Simulation summary

InSb2Te4 (space group R-3m, No. 166) was studied in r²SCAN, where its resistivity rise at 300 K equals 0.34 % per K, its resistivity at 77 K equals 62 μΩ cm, its resistivity of 8nm wire along best of three axes at 300 K equals 260 μΩ cm, its current weighted mean free path at 300 K equals 1.4 nm, its Drude lifetime at 300 K equals 2.9 fs and its electronic thermal conductivity by Wiedemann Franz at 300 K equals 2.8 W/(m K). Ca2HoTaO6 (space group P21/c, No. 14) (temperature: 600 K) was studied in r²SCAN, where its lattice thermal conductivity within one 100 nm grain (a) equals 1.6 W/(m K), its lattice thermal conductivity within one 100 nm grain (b) equals 1.6 W/(m K) and its lattice thermal conductivity within one 100 nm grain (c) equals 1.7 W/(m K). Within r2SCAN + spin-orbit coupling, conduction electrons in caesium aluminium molybdate (CsAlMo2O8) (space group P-3m1, No. 164) (remark: The electrons are so heavy that they may hop rather than move in bands, which the calculation assumes) is found to have a Seebeck coefficient at 600 K (doping 1e+18 per cm³) of -813 μV/K, a Seebeck coefficient at 600 K (doping 1e+19 per cm³) of -615 μV/K, a Seebeck coefficient at 600 K (doping 1e+20 per cm³) of -416 μV/K and a Seebeck coefficient at 600 K (doping 1e+21 per cm³) of -219 μV/K. Within r2SCAN and r2SCAN+rVV10, CdAlAsSe (space group R3m, No. 160) is found to have an electronic permittivity of 7.42, an ionic permittivity of 2.76, a refractive index of 2.72, a birefringence of 0.078, a reflectance below the gap of 0.214 and an electronic polarisability of 16.3 Å³ per formula unit. Electrons in YbZn2Sb2 (space group P-3m1) was studied in r2SCAN + spin-orbit coupling (remark: The undoped crystal's own electrons and holes change the coefficient by 10 μV/K or more up to 10²⁰ per cm³ at 300 K, up to 10²¹ at 600 K and up to 10²¹ at 900 K, and the second set's often at heavier doping and lower temperature too. Those values hang on the overlap, and on giving electrons and holes the same relaxation time. r2SCAN can close a real gap), where its Seebeck coefficient at 300 K (doping 1e+18 per cm³) equals -46 μV/K, its Seebeck coefficient at 300 K (doping 1e+19 per cm³) equals -46 μV/K, its Seebeck coefficient at 300 K (doping 1e+20 per cm³) equals -45 μV/K and its Seebeck coefficient at 300 K (doping 1e+21 per cm³) equals -32 μV/K. Aurivillius-phase strontium bismuth niobium oxide (space group Cmc21, No. 36) (temperature: 300 K) was studied in r²SCAN, where its frequency below which heat is carried in 100 nm grains (50%) equals 130 cm-1 and its frequency below which heat is carried in 100 nm grains (90%) equals 503 cm-1. Within r2SCAN+rVV10 and r2SCAN, YAuSe2 (space group Pmn21, No. 31) is found to have a strongest Raman line of 125 cm-1, a strongest Raman line percent of area of 23, a strongest Raman line efficiency of 1800 ×10⁻⁹ per cm per sr, a total Raman efficiency of 8000 ×10⁻⁹ per cm per sr and a mean electronic permittivity of 8.52. MgRh2SnO6 (space group R3, No. 146) (temperature: 300 K) was studied in r²SCAN, where its frequency below which heat is carried in 100 nm grains (50%) equals 99 cm-1 and its frequency below which heat is carried in 100 nm grains (90%) equals 214 cm-1.